First-principles data

| formula | symmetry | functional | result |
|---|---|---|---|
| NpMnPb2O6 | P21/c, #14 | r2SCAN+U | magnetisation μ0M 0.49 T |
| Zn3Pd12Nb | P4/mmm, #123 | DFT-r2SCAN | interband imaginary permittivity ε″ at 3 eV 16; interband imaginary permittivity ε″ at 5 eV 5.7 |
| Co4Ni7Rh | P-1 | DFT-r2SCAN | g(EF) 0.88 per eV per atom |
| PtScSi | Pnma, #62 | DFT-r2SCAN | avg. Bader vol. (Sc) 10.5 Å^3; avg. Bader vol. (Pt) 25.0 Å^3; avg. Bader vol. (Si) 14.1 Å^3 |
| YMn2CP | Cmcm | DFT-r2SCAN | interband imaginary permittivity ε″ at 3 eV 14; interband imaginary permittivity ε″ at 5 eV 7.7 |
| WMgLa2O6 | P-1, #2 | r2SCAN+U | elastic stiffness C11 224 GPa; elastic stiffness C12 89.9 GPa; elastic stiffness C13 128 GPa; elastic stiffness C22 259 GPa; elastic stiffness C23 114 GPa; elastic stiffness C33 280 GPa |
| Cu2BaSi3 | Cmcm, #63 | DFT-r2SCAN | interband imaginary permittivity ε″ at 0.5 eV 33; interband imaginary permittivity ε″ at 0.75 eV 23; interband imaginary permittivity ε″ at 1 eV 18; interband imaginary permittivity ε″ at 1.25 eV 22; interband imaginary permittivity ε″ at 1.5 eV 25; interband imaginary permittivity ε″ at 2 eV 17 |
| Ir3TiY2Si4 | P-4m2, #115 | DFT-r2SCAN | interband imaginary permittivity ε″ at 3 eV 11; interband imaginary permittivity ε″ at 5 eV 7.7 |
| RhGaCa2O6 | P21/c, #14 | DFT-HSE06 | calculated direct band gap 0.84 eV |
| La3ZnN | R-3c | r2SCAN+rVV10 | N 2p electron count per atom (filled states) 3.9; EF-referenced center of mass of the occupied N 2p partial DOS -3.11 eV |
| GaPbBrCl4 | C2/m, #12 | r2SCAN+rVV10 | main component Vzz of the EFG tensor at Pb 23.6 ×10²¹ V/m²; Pb quadrupolar asymmetry parameter ηQ 0.73; main component Vzz of the EFG tensor at Ga -2.25 ×10²¹ V/m²; Ga quadrupolar asymmetry parameter ηQ 0.36; magnitude of CQ(Ga) 9.29 MHz; frequency of the uppermost Ga NQR line 4.74 MHz |
| BaZnSnF6 | P3 | DFT-r2SCAN | Sn 5p electron count per atom (filled states) 0.8; normalized first moment of the occupied Sn 5p projected density of states about the VBM -3.58 eV; F 2p electron count per atom (filled states) 5.7; normalized first moment of the occupied F 2p projected density of states about the VBM -3.53 eV |